Calculated properties

crystal & space group & system & experimental value & functional & remark & result \\
\hline
TlSbP2S6 & P21 & - & - & DFT-PBEsol & - & electron effective mass m* 0.93 m0 \\
PtS$_{2}$Cl$_{6}$ & P$\bar{1}$ & at 2 GPa & - & r²SCAN+D3(BJ) & - & average volume per atom 22.5 Å3/atom \\
Co$_{5}$Ag$_{3}$ & P3m1 & spins ferromagnetic & - & AM05 & - & calculated E$_{g}$ 0.00 eV \\
Fe3CuSi4 & R3 & - & - & hybrid DFT (HSE06) & doubtful & formation energy per atom 0.03 eV/atom \\
Na2AgAuSe2 & P-6m2 & on the lattice of Na2AgAuTe2 & - & MS0 & - & density of electronic states g(E) within roughly 0.2 eV on either side of the Fermi level 0.072 states/eV per atom \\
Hf$_{2}$SeS & P$\bar{3}$m1 & on the lattice of Ti2SeS & - & DFT (r2SCAN) & - & density of electronic states g(E) within roughly 0.4 eV on either side of the Fermi level 0.380 states/eV per atom \\
chalcopyrite CdSiAs$_{2}$ & - & - & a = 5.884, c = 10.882 Å (chalcopyrite, 298 K), density = 5.12 g/cm³ (chalcopyrite, X-ray density, X-ray diffraction) & hybrid DFT (HSE06) & - & lattice constant a 5.913 Å; unit-cell edge length c 10.95 Å; ρ 5.037 g cm⁻³; avg. NN distance r$_{NN}$ 2.435 Å; shortest Si–neighbor distance in the first coordination shell 2.363 Å; longest Si bond length in the first coordination shell 2.363 Å \\
C6F4Br2 & P21/c & - & - & HSE06+BSE & - & lowest direct exciton binding energy 1.573 eV; refractive index at 589 nm including excitonic effects 1.862 \\